First-principles data

Calculations on a surface Hf atom (bonded to 5 O, and to F of the adsorbate; 0.9 Å below the adsorbate-free surface's top heavy atom; one of 3 alike) beside reacted ClF3 (split into ClF (on O) and 2 × F (on Hf)) on clean m-HfO$_2$(001) (at a coverage of 0.95/nm²) with r²SCAN+rVV10 (remark: the surface is metastable, as it has a lower form; other products may be lower) yield a length of the shortest hafnium–oxygen bond of 1.98 Å, a longest Hf–O bond length of 2.27 Å and a bond length between surface Hf and adsorbate F of 2.19 Å.
With r2SCAN, we obtain for C on As's site next to O on As's site in zinc-blende AlAs (F-43m) (charge 0, Cs symmetry, local vibrational mode: the 9th highest of 12 found about its light atoms, mostly of atoms other than the defect's C and O, in a phonon gap) (remark: further local modes may be missing) a fractional contribution to the mode's kinetic energy from the larger contributor of 2 aluminum atoms 2.04 Å from the defect's carbon of 0.28, a fractional contribution to the mode's kinetic energy from the smaller contributor of 2 aluminum atoms 2.04 Å from the defect's carbon of 0.12, a squared amplitude of the normalised mass-weighted eigenvector on one Al atom at a distance of 2.05 Å from the defect C of 0.10, a kinetic energy distribution (KED) fraction for the C atom in the defect of 0.09, a fractional contribution to the mode kinetic energy from an As atom in the neighbourhood of the defect of 0.05 and a squared amplitude of the normalised mass-weighted eigenvector on one Al atom at a distance of 1.95 Å from the defect C of 0.02.
With r2SCAN, we obtain for the Zn$_{i}$ defect in TiSi$_2$ (Cmcm) (remark: not checked against measurements) a Zn defect formation energy (reference: elemental bulk Zn) of 3.58 eV.
Calculations on Hf on Si's site next to interstitial Na in alpha-quartz SiO2 (P3221) (net spin 0 μB at charge +1 and 1 μB at charge 0) with HISS (remark: one charge is never the lowest (negative U); such values missed their lab check) yield a structural relaxation energy of the q = +1 state from the atomic positions of the q = 0 state of 1.69 eV, a Huang-Rhys parameter for charge state +1, from the relaxed geometry of charge state 0 of 63, a ħω_eff, charge state q = +1, along the +1/0 configuration coordinate of 23 meV, a ħω_eff, charge state q = 0, along the +1/0 configuration coordinate of 26 meV and an emission linewidth at 0 K for hole capture by the 0 charge state of 0.62 eV.
Calculations on an In atom (with a share of the trapped electrons; neighbours O at 2.13, 2.16, 2.23, 2.31 and 2.45 Å; nearest metal Ga at 2.72 Å; 1.86 Å from the defect) at an O vacancy (charge 0; the missing O was bonded to 2 In and 1 Ga; nearest metals Ga at 1.7 Å, In at 1.9 Å, In at 2.4 Å, In at 3.0 Å and Ga at 3.1 Å) in non-crystalline In-Ga oxide of metal composition In:Ga = 2:1 with r²SCAN ΔSCF (remark: not checked against measurements; a learned potential made the glass) yield a core-electron binding energy shift ΔCEBE of In 3d from the In mean in the defect-free film of -0.29 eV.
Calculations on the reaction ZrCpCl3* → ZrCl3* + (Cp)* on Al-terminated D023-ZrAl3(110) with rev-vdW-DF2 (remark: DFT didn't follow the whole path) yield a Zr-C separation at the saddle point for the dissociating bond of 3.56 Å, a magnitude of the imaginary frequency at the transition state in the rigid-slab approximation of 37 1/cm, a net adsorbate charge at the transition state from Bader analysis of -1.22 e and a zero-point energy contribution to the forward activation barrier of -0.08 eV.
Calculations on the band of the symmetric Hf-Cl stretch of Cl bonded to Hf (mixed with the Zn-S stretch of SH bonded to Hf and Zn; one mode per cell) at the reacting site after the step S-H* + HfCl4 → S-HfCl3* + HCl on zinc-blende ZnS(110), with one H2S for each top Zn, a third of them split into SH and H (1.2 nm² cell) with PBEsol (remark: the product may have lower forms) yield an ω$_{harm}$ of 361 1/cm.
With RPBE//rev-vdW-DF2, we obtain for the reaction Ni(CO)* → Ni* + CO* on Ni-terminated δ-Ni2Si(100) (axes b < a < c) precovered with 15.3 Si per nm² (slab cell with a surface area of 1.05 nm²) (remark: the barrier may be far too high, as the path may not begin at the reactant's lowest pose; the top lies below the separated reactants or products) an intrinsic activation energy of the surface step, from the adsorbed reactant of 1.05 eV and a ΔE$_{TS}$ relative to the clean surface (gas-phase reference for both) of 0.57 eV.
Calculations on a parallel bilayer of GaSe-type AlS on PtS2 midway between AbC AbbA and AbC BccB stacking (stacking listed bottom to top, anions in uppercase, layers strained to a common in-plane lattice constant) with optB86b-vdW (remark: not checked against measurements) yield an energy relative to AbC AbbA stacking of 17.97 meV per unit cell, a d$_{int}$ (distance between the layers' facing atomic planes) of 3.169 Å and an electrostatic potential jump from the vacuum below to the vacuum above of 171.8 mV.
With DD-PBE0 on HSE06 geometries, we obtain for the Mn$_{Al}$ defect in alpha-Al$_2$O$_3$ (charge +1, spin 3/2, about C3 symmetry, nucleus: Al with 6 O at 1.85 to 1.96 Å, 3.28 Å from the atom with the most spin, mean of 3 alike) (remark: the isotropic part lacks core polarization) an a$_{iso}$(²⁷Al) of 2.03 MHz and a ²⁷Al anisotropic hyperfine constant b (A∥ = a + 2b) of 0.71 MHz.
Calculations on the Mg$_{In}$ defect in cubic In$_2$O$_3$ (In sublattice position coordinated by 6 O atoms, mean separation 2.19 Å, total spin magnetization 1 μB (charge state 0), 0 μB (charge state -1), metastable state of the -1 defect) with DD-r²SCAN (remark: the same atoms are lower as another defect) yield an acceptor ionization energy (0/-1) of 1.31 eV and a trap depth E$_c$ − E$_t$ (0/-1) of 2.21 eV.
Calculations on Zn on an interstitial site at the Shockley partial with a 90° angle between Burgers vector and dislocation line in Si (Fd$\bar{3}$m) (Burgers vector 1/6⟨112⟩, line along ⟨110⟩, glide plane (111), core structure: glide set, with the single-period reconstruction, one defect per 15.4 Å of line) with r2SCAN (remark: not checked against measurements) yield a +1/0 charge-state transition energy at the dislocation core, referenced to the bulk valence band edge of 0.13 eV, a charge transition level ε(+2/+1) in the bulk, relative to the VBM of 0.03 eV and a charge transition level ε(+1/0) in the bulk, relative to the VBM of 0.40 eV.
With rev-vdW-DF2, we obtain for the band of the rock of CH3 bonded to Al and Rh (the lower in wavenumber of 2 such; one mode per cell) at the reacting site before the step Cl* + AlMe2* → AlMe2Cl (earlier: AlMe2Cl monomer dissociates at its bond to Cl) on bare Rh(111) (1.0 nm² cell) (remark: not checked against measurements) a per-cell infrared absorption intensity for light polarized normal to the surface of 0.9 km/mol.
With LAK on r²SCAN geometries, we obtain for an In atom (neighbours O at 2.04, 2.06, 2.08 and 2.08 Å; nearest metal Zn at 3.10 Å; 4.53 Å from the defect) at an O vacancy holding one H (charge 0; as H on metal; the missing O was bonded to 1 Ga and 2 Zn; nearest metals Ga at 1.9 Å, Zn at 2.0 Å, Zn at 2.3 Å, In at 2.8 Å and Zn at 3.5 Å) in amorphous In-Ga-Zn-O (In:Ga:Zn = 1:1:4) (remark: not checked against measurements; a learned potential made the glass; it may ionize in a larger cell; the isotropic part lacks core polarization; this form is never the stable one in HSE06) an isotropic hyperfine parameter a for In-115 of 32.1 MHz, an A$_{min}$(¹¹⁵In) (hyperfine principal value of smallest magnitude) of 29.8 MHz, a ¹¹⁵In A-tensor principal value (middle by absolute value) of 33.0 MHz and a ¹¹⁵In hyperfine coupling tensor principal component (largest in magnitude) of 33.5 MHz.
Calculations on a C atom (bonded to H and 2 C; one of 3 alike) of intact adsorbed pyridine on bare In0.5Ga0.5As(110) (coverage 0.69 per nm²) with PBEsol ΔSCF on r²SCAN+rVV10 geometries (remark: not checked against measurements; the alloy is an ordered stand-in; less sure, as electrons probably drifted into a level that the hole pulls down) yield a core-level C 1s binding-energy shift relative to C bonded to H and 2 C in gaseous pyridine, a mean over 3 such atoms of -0.61 eV.
With rev-vdW-DF2, we obtain for SiHI$_2$ on Ni/Si-terminated NiSi(111) + 1.9 dmap/nm² precoverage (1.54 nm² cell, dmap: 1-dimethylamino-2-propoxide) (remark: the layer has a lower arrangement that the search missed) a shortest Si(adsorbate)–Si(surface) bond length of 2.37 Å, a longest I-Si bond length in the adsorbate of 2.54 Å and a Si–H bond length in the adsorbate of 1.50 Å.
Calculations on a 2-atom antimony cluster adsorbed on the hydrogen-passivated 4H-SiC(0001) surface (one H per outermost Si) (minimum-energy configuration found, non-reacted with the surface) with r²SCAN+rVV10 (remark: this method missed its lab check; rests on an intact structure that is metastable against reacting with the surface) yield an energy released per atom when isolated adatoms aggregate into the cluster (positive if exothermic) of 1.38 eV and a dissociation energy for loss of one atom as an isolated adatom of 2.77 eV.
Calculations on the Rh$_{Zr}$ defect in zircon (ZrSiO$_4$) with G₀W₀@r²SCAN + r²SCAN relaxation energies (remark: less sure for a partly filled d or f shell; an unsure finite-size correction; the carriers may be the host's own; a charge may not be stable; the host's gap may be too narrow; not converged with the cell's size; not checked against measurements) yield a trap level E$_t$ − E$_v$ (-3/-4) of 6.53 eV.
With DD-RSH-CAM, we obtain for the Pd$_{Sn}$ defect in ordered inverse spinel Zn$_2$SnO$_4$ (P4$_1$22) a lowest stable net charge of -2 e.
With HSE06, we obtain for the Sr$_{Hf}$ defect in ordered Hf$_{0.5}$Zr$_{0.5}$O$_2$ (Pc) (polar orthorhombic phase, Hf and Zr in alternate (001) planes, charge -1, spin 1/2, about C1 symmetry, nucleus: O with 1 Hf at 2.08 Å, 1 O at 2.08 Å, 1 Zr at 2.10 Å and 1 Sr at 2.34 Å, with the most spin) (remark: this charge is never the stable one) a N$_p$↑ − N$_p$↓ in the atom's PAW sphere of 0.512 electrons.
Calculations on a surface Ru atom (bonded to 9 Ru, and to O and C of the adsorbate; 1.2 Å below the adsorbate-free surface's top heavy atom; one of 3 alike) beside intact adsorbed Cr(CO)6 on (2×2)-O_hcp/Ru(0001) at θ_O = 0.25 (at a coverage of 0.99/nm²) with r²SCAN on r²SCAN+rVV10 geometries (remark: at best metastable, as a reacted form is lower) yield a Ru Bader charge (ground state) of 0.20 e and a net Bader charge of the core-ionized ruthenium atom, core-hole charge included of -0.12 e.
With r2SCAN, we obtain for the K$_{Rh}$ defect in RhSi (Pnma) (rich limits from the elemental reference phases or the onset of spontaneous vacancy formation, neglecting secondary compound phases) (remark: not checked against measurements) a solution energy of K under Rh-rich conditions, relative to bulk K of 6.04 eV and a solution energy of K under Si-rich conditions, relative to bulk K of 4.35 eV.
With r²SCAN ΔSCF on HSE06 geometries, we obtain for an N atom (bonded to 3 Ga at 1.84 to 1.85 Å; 2.1 Å from the defect's centre; 6.2 Å into the GaN from the interface at the N face (000-1) of GaN) at a Ga vacancy (charge -3; 6.1 Å into the GaN from the interface at the Ga face (0001) of GaN) in a stack of Al2O3 on GaN(0001) (remark: atoms' shifts narrowly missed their lab check; one small model of the interface; the glass has partly ordered) a ΔE$_B$(N 1s) with respect to the mean E$_B$ inside the GaN without the defect of -2.51 eV.
Calculations on a near-interface oxygen interstitial in SiO$_2$/4H-SiC(11$\bar{2}$0) (1.7 Å into the 4H-SiC from interface 2, bonded to 3 Si at charge +2, bonded to 1 C + 1 Si at charge -2) with HSE06 (remark: one site in one model; one charge is only metastable; includes a wider rearrangement of the stack; this method missed its lab check) yield a thermodynamic transition level ε(0/-1) relative to the 4H-SiC valence band maximum of 3.18 eV, a depth of the 0/-1 charge transition level below the conduction band edge of 4H-SiC of -0.04 eV, a 0/-1 trap level above the valence band edge of amorphous SiO$_2$ of 5.29 eV and a thermodynamic transition level (0/-1), energy below the conduction band minimum of amorphous SiO$_2$ of 2.18 eV.